Simulation summary

PBEsol predicts that the (001) surface of Pt3Sn2 (space group Pnma) (8.8 Å film) has a theoretical bandgap energy of 0.00 eV. HSE06 gives the (1 0 0) facet of monoclinic Ba2Cu4Zn5 (space group C2/m) (5.1 Å film) a theoretical bandgap energy of 0.00 eV. HSEsol predicts that hexagonal BaCu2Al (space group P63/mmc) has a theoretical bandgap energy of 0.00 eV. HSE06 gives the (1 0 1) facet of tetragonal Ag3Cu2 (space group P4/nmm) (8.4 Å film) a theoretical bandgap energy of 0.00 eV. r2SCAN+SOC predicts that the (100) surface of CaPdBi (space group Pnma) (3.7 Å film) has a theoretical bandgap energy of 0.00 eV. optB86b-vdW predicts that tetragonal AgMn2AsTe4 (space group I-42m) (remark: not the ground state) has a theoretical bandgap energy of 0.00 eV. HSE06 gives the (10-10) surface of Sc2HfZn6 (space group P6/mmm) (12.9 Å film) a theoretical bandgap energy of 0.00 eV. BLYP gives the (1 1 0) facet of tetragonal MgLa2Y (space group P4mm) (10.4 Å film) a theoretical bandgap energy of 0.00 eV. HSEsol+SOC predicts that the (11-20) facet of trigonal Ta3TiC2Sn2 (space group P3m1) (4.8 Å film) has a theoretical bandgap energy of 0.00 eV. HSE06 gives the (10-10) surface of AlSiO3 (space group P-31m) (8.2 Å film) a theoretical bandgap energy of 5.09 eV. PBEsol+DMFT predicts that hexagonal Y3RhGa3Sn2 (space group P-62m) has a theoretical bandgap energy of 0.00 eV. HSE06+D3(BJ) predicts that Pt2SeS3 (space group P-3m1) has a theoretical bandgap energy of 0.83 eV.